First-principles data

| crystal | symmetry | system | theory | remark | result |
|---|---|---|---|---|---|
| EuCdZnP₂ | P3m1, #156 | biaxial ε_∥ = -1.5%, (11-20) plane | PW91 | doubtful | density of states within about 0.2 eV of the Fermi level 0.269 states/eV per atom; spin polarisation near the Fermi level 85.72 % |
| TiRu₂Ag | Fm-3m, #225 | - | SevenNet-l3i5 (machine-learned potential) | - | elastic constant C11 189.5 GPa; elastic constant C12 148.4 GPa; elastic constant C44 -220.9 GPa |
| VNbC2 | R-3m | - | r²SCAN | - | density of states within about 0.4 eV of the Fermi level 0.431 states/eV per atom |
| GeC | R-3m, #166 | - | GFN1-xTB (tight binding) | - | shear modulus (Hill average) 93.36 GPa; Young's modulus (Hill average) 230.9 GPa; elastic constant C11 282.8 GPa; elastic constant C12 76.25 GPa; elastic constant C13 61.49 GPa |